* Sr (single atom) / free-standing pristine 1L 1T-HfSe₂, at the transition state for passing through: r2SCAN+rVV10 (remark: the spin state depends on the k-mesh) Hirshfeld moment of Sr 0.08 μB, net spin moment 2 μB
* single Sr atom on free-standing graphene with a six-atom vacancy (one ring removed) whose 6 edge atoms are substituted by O, where it lands: r2SCAN+rVV10 (remark: the spin state depends on the k-mesh) Hirshfeld moment of Sr 0.45 μB, net spin moment 0.79 μB